Simulation summary

1. InGaZnO4 (amorphous, low density, 4.75 g/cm³), O atom (bonded to 3 In; 3.35 Å from the defect) at an O vacancy (charge +2; the missing O was bonded to 3 In; nearest metals In at 2.2 Å, In at 2.3 Å, In at 2.6 Å, Ga at 3.3 Å and Zn at 3.7 Å): DFT-r2SCAN (remark: such values missed their lab check; a learned potential made the glass; includes a lasting rearrangement of the glass) ¹⁷O quadrupole coupling C_Q (eQV_zz/h) 5.88 MHz, EFG tensor asymmetry 0.81